Computed values

Formula  Symmetry  Method  net magnetisation without the 4f contribution [μB per formula unit]
Tl3Nd3NpS8  R-3m  r²SCAN+rVV10  0.00